crystal & symmetry & case & theory & result \\
\hline
tetragonal PtCdSn & P4/nmm & - & DFT-r2SCAN & solar absorptivity of a planar surface 26 %; plasmonic figure of merit −ε′/ε″ at 633 nm 1.82; 633 nm reflectivity 80 %; visible light transmittance of a film 10 nm thick 43 %; reflectance difference between polarizations at 633 nm 4 points; ratio of the second-largest to the largest principal plasma energy 1 \\
Al3PS3 & Cm & - & DFT-HSE06 & computed Eg (direct) 2.78 eV \\
rhombohedral thallium bismuth ditelluride & R-3m & - & DFT-r2SCAN & electron DOS mass 0.15 m_e; lightest-direction me* (r2SCAN) 0.13 m_e; r2SCAN electron effective mass along the heaviest direction 0.27 m_e; energy of the next band above the CBM at the same k-point, relative to the CBM 0.62 eV; hole DOS mass 0.47 m_e; effective hole mass mh* along the direction of smallest mass 0.16 m_e \\
hexagonal Pd₂SnPo & P-6m2 & wavelength: 633, thickness: 10 & PBE, for the best-conducting or the mean polarisation & first plasmon energy Ep (best-conducting or mean polarisation) 13.07 eV \\
cubic NiRuBeSi & F-43m & - & phonons alone in r²SCAN, at 300 K & electron λ_mfp (300 K, r2SCAN) 14.7 nm \\
tetragonal NaLiZnS₂ & I-4m2 & - & DFT-r2SCAN & formation enthalpy -1.2 eV/atom \\
trigonal ScTi₂N₃ & P-3m1 & - & DFT-PBEsol & bulk resistivity at room temperature 21 μΩ-cm \\
AgOsO3 & Fd-3m & wavelength: 555, thickness: 200 & DFT-PBEsol & a* value -9; colour coordinate b* 4; CIELAB chroma 10; solar absorptivity of a planar surface 45 %; visible light transmittance of a film 200 nm thick 0.0 %; spectral bandwidth of optical hyperbolicity 0.00 eV \\
cubic GeNF & P2₁3 & - & DFT-r2SCAN & computed Eg 2.3 eV \\
trigonal NaMgCoH₆ & P3m1 & - & DFT-r2SCAN & formation enthalpy -0.2 eV/atom \\
Li2Al3Sn & P4/mmm & - & DFT-PBEsol & phonon contribution to the resistivity at T = 300 K along the best-conducting axis 6.76 μΩ-cm; ρ_max/ρ_min over crystal directions 4.27; ρph(77 K) from Ziman's resistivity formula 1.31 μΩ-cm; temperature coefficient of the phonon-limited resistivity at 300 K 0.371 % per K; electron momentum relaxation time at 300 K (Drude model) 8.3 fs; unscreened plasma energy ħω_p calculated with the PBEsol functional 8.07 eV \\
cubic LiTl₂InF₆ & Fm-3m & - & a fit to the RPA's screening (on r²SCAN's bands) & range-separation parameter μ 1.31 Å⁻¹ \\
monoclinic KNa₂B₃O₆ & Cc & element: Na & a learned potential, harmonic, on a structure that the potential relaxed and DFT didn't & MLIP-predicted lowest ω_opt(Γ) (< 0 if imaginary) 73 cm-1; ML-potential frequency of the top Gamma-point phonon excluding the LO shift 1578 cm-1; lowest vibrational wavenumber among modes that double the unit cell (machine-learned force field, negative when imaginary) 34 cm-1; largest imaginary phonon frequency from a machine-learning potential (given as negative, 0 if none) 0 cm-1; highest phonon wavenumber calculated with a machine-learning force field 1583 cm-1; MLIP-predicted mean phonon wavenumber 524 cm-1 \\
rhombohedral ScGaS₂ & R-3m & - & DFT-r2SCAN & density 3.54 g/cm3; decomposition energy (negative if stable) 159 meV per atom; cohesive energy (E_coh) 4.60 eV/atom \\
Y2SiCl2 & P-3m1 & - & Boltzmann transport at a constant relaxation time (r²SCAN's bands fitted to HSE06's, with spin-orbit coupling) & constant-relaxation-time thermoelectric power for 10²⁰ electrons/cm³ at 600 K -204 μV/K; inertial (conductivity) effective mass at 600 K with 10²⁰ holes/cm³ 1.06 m_e; Seebeck coefficient at 600 K and a hole concentration of 10²⁰ cm⁻³ in the constant relaxation time approximation 255 μV/K; thermoelectric power factor (PF) anisotropy ratio, best/worst axis, with electron doping optimized for the best axis (T = 600 K) 16.5; thermoelectric power factor (PF) anisotropy ratio, best/worst axis, with hole doping optimised for the best axis (T = 600 K) 681.4; n-type Fermi surface complexity factor Nv*K* at 10²⁰ cm⁻³ and 600 K 5.8 \\
tetragonal NaCu₂P & P4/nmm & - & DFT-HSE06 & computed Eg 0.3 eV \\